{"formula": "Ba2CuGe3Pt4", "sg": "P-4m2, #115", "xc": "PET-MAD-S 1.6 (machine-learned potential)", "remark": "without LO-TO splitting", "ω_max(Γ) [cm-1]": 185}
{"formula": "Sb2Sc3Se", "sg": "Immm, #71", "xc": "HSE06", "remark": "without LO-TO splitting", "ω_max(Γ) [cm-1]": 250}
{"formula": "NiSi2Zr", "sg": "Pmn2_1, #31", "xc": "PBEsol", "remark": "without LO-TO splitting", "ω_max(Γ) [cm-1]": 416}
{"formula": "CuMgRhZn", "sg": "Pmmm, #47", "xc": "SevenNet-l3i5 (machine-learned potential)", "remark": "without LO-TO splitting", "ω_max(Γ) [cm-1]": 298}
{"formula": "AlB4Sb5", "sg": "Imm2, #44", "xc": "MACE-MPA-0 (machine-learned potential)", "remark": "without LO-TO splitting", "ω_max(Γ) [cm-1]": 486}
{"formula": "C12H20CoN2O12", "sg": "C2/m", "case": "at 2 GPa", "xc": "rVV10", "remark": "without LO-TO splitting", "ω_max(Γ) [cm-1]": 3344}
{"formula": "Co4PdCu", "sg": "P-6", "xc": "LDA", "remark": "without LO-TO splitting", "ω_max(Γ) [cm-1]": 296}
{"formula": "LuMg6Y", "sg": "P4/mmm, #123", "xc": "PET-OMAD-S (machine-learned potential)", "remark": "without LO-TO splitting", "ω_max(Γ) [cm-1]": 219}
{"formula": "Te2V5", "sg": "I4/mmm, #139", "xc": "rVV10", "remark": "without LO-TO splitting", "ω_max(Γ) [cm-1]": 296}
{"formula": "NiO3Sc", "sg": "R3c, #161", "xc": "MACE-MPA-0 (machine-learned potential)", "remark": "without LO-TO splitting", "ω_max(Γ) [cm-1]": 559}
{"formula": "GeHf3Si2Ti3", "sg": "P-62m, #189", "xc": "PBEsol", "remark": "without LO-TO splitting", "ω_max(Γ) [cm-1]": 363}
{"formula": "GePdSiTi", "sg": "Pmn2_1, #31", "xc": "MACE-MPA-0 (machine-learned potential)", "remark": "doubtful: it relaxed to a cell whose proportions differ from the given one's by over 8%; without LO-TO splitting", "ω_max(Γ) [cm-1]": 253}
{"formula": "C11H15CuCl2N2O2", "sg": "P1", "case": "at 1 GPa", "xc": "PET-MAD-S 1.6+D3(BJ) (machine-learned potential)", "remark": "without LO-TO splitting", "ω_max(Γ) [cm-1]": 3499}
{"formula": "CaCoH6Na", "sg": "F-43m, #216", "xc": "MACE-MPA-0 (machine-learned potential)", "remark": "without LO-TO splitting", "ω_max(Γ) [cm-1]": 1843}
{"formula": "Al5Mn2Re", "sg": "Amm2, #38", "xc": "SevenNet-l3i5 (machine-learned potential)", "remark": "without LO-TO splitting", "ω_max(Γ) [cm-1]": 379}
{"formula": "Br8C10N2", "sg": "P2_1/c, #14", "case": "1 GPa", "xc": "MACE-MPA-0+D3(BJ) (machine-learned potential)", "remark": "without LO-TO splitting", "ω_max(Γ) [cm-1]": 2027}